Computed values

| crystal | case | functional | remark | result |
|---|---|---|---|---|
| clean GaN(10-10) surface under −3.0% in-plane strain | neutral Al atom on Ga's site, 1.24 nm² cell | r2SCAN+rVV10 | this method missed its lab check | segregation energy from the sixth atomic layer to the top atomic layer (negative if favourable) 0.36 eV; segregation energy from the sixth atomic layer to the second atomic layer (negative if favourable) -0.07 eV; segregation energy from the sixth atomic layer to the third atomic layer (negative if favourable) 0.03 eV; segregation energy from the sixth atomic layer to the fourth atomic layer (negative if favourable) 0.01 eV |
| clean GaN(10-10) | neutral P atom on N's site, 1.32 nm² cell | ωB97M-V//r2SCAN+rVV10 | r2SCAN+rVV10 missed its lab check | segregation energy from the sixth atomic layer to the top atomic layer (negative if favourable) -2.35 eV; segregation energy from the sixth atomic layer to the second atomic layer (negative if favourable) -0.56 eV; segregation energy from the sixth atomic layer to the third atomic layer (negative if favourable) -0.29 eV; segregation energy from the sixth atomic layer to the fourth atomic layer (negative if favourable) -0.04 eV |
| clean InN(10-10) | neutral C atom on N's site, 1.61 nm² cell | rev-vdW-DF2//r2SCAN+rVV10 | r2SCAN+rVV10 missed its lab check | segregation energy from the sixth atomic layer to the top atomic layer (negative if favourable) -0.43 eV; segregation energy from the sixth atomic layer to the second atomic layer (negative if favourable) -0.41 eV; segregation energy from the sixth atomic layer to the third atomic layer (negative if favourable) -0.16 eV; segregation energy from the sixth atomic layer to the fourth atomic layer (negative if favourable) -0.11 eV |
| (110) face of silicon capped with hydrogen atoms | neutral C atom on Si's site, 1.25 nm² cell | ωB97M-V//r2SCAN+rVV10 | r2SCAN+rVV10 missed its lab check | segregation energy from the sixth atomic layer to the top atomic layer (negative if favourable) -1.23 eV; segregation energy from the sixth atomic layer to the second atomic layer (negative if favourable) -0.49 eV; segregation energy from the sixth atomic layer to the third atomic layer (negative if favourable) -0.12 eV; segregation energy from the sixth atomic layer to the fourth atomic layer (negative if favourable) -0.04 eV |
| bare InP(001)(2×4) mixed-dimer surface | neutral Zn atom on In's site, 2.77 nm² cell | HSE06-D3(BJ)//r2SCAN+rVV10 | r2SCAN+rVV10 missed its lab check | segregation energy from the sixth atomic layer to the top atomic layer (negative if favourable) 0.02 eV; segregation energy from the sixth atomic layer to the second atomic layer (a fourfold site next to two cations) (negative if favourable) -0.09 eV; segregation energy from the sixth atomic layer to the second atomic layer (a threefold site next to one cation) (negative if favourable) -0.31 eV; segregation energy from the sixth atomic layer to the fourth atomic layer (negative if favourable) -0.14 eV |
| clean AlAs(110) | neutral C atom on As's site, 1.36 nm² cell | RPBE//r2SCAN+rVV10 | r2SCAN+rVV10 missed its lab check; may include the trapping of the dopant's carrier | segregation energy from the sixth atomic layer to the top atomic layer (negative if favourable) 0.28 eV; segregation energy from the sixth atomic layer to the second atomic layer (negative if favourable) -0.11 eV; segregation energy from the sixth atomic layer to the third atomic layer (negative if favourable) 0.23 eV; segregation energy from the sixth atomic layer to the fourth atomic layer (negative if favourable) -0.03 eV |
| clean GaN(10-10) surface under −3.0% in-plane strain | neutral Si atom on Ga's site, 1.24 nm² cell | RPBE//r2SCAN+rVV10 | r2SCAN+rVV10 missed its lab check; includes a rearrangement of the surface; the reference has a trapped carrier, so it depends on that one's depth | segregation energy from the sixth atomic layer to the top atomic layer (negative if favourable) -0.04 eV; segregation energy from the sixth atomic layer to the second atomic layer (negative if favourable) -1.11 eV; segregation energy from the sixth atomic layer to the third atomic layer (negative if favourable) -0.34 eV; segregation energy from the sixth atomic layer to the fourth atomic layer (negative if favourable) -0.32 eV |
| GaAs(110) surface without adsorbates | neutral C atom on As's site, 1.35 nm² cell | HSE06-D3(BJ)//r2SCAN+rVV10 | r2SCAN+rVV10 missed its lab check; its electronic state is in doubt | segregation energy from the sixth atomic layer to the top atomic layer (negative if favourable) -0.13 eV; segregation energy from the sixth atomic layer to the second atomic layer (negative if favourable) -0.20 eV; segregation energy from the sixth atomic layer to the third atomic layer (negative if favourable) 0.08 eV; segregation energy from the sixth atomic layer to the fourth atomic layer (negative if favourable) -0.05 eV |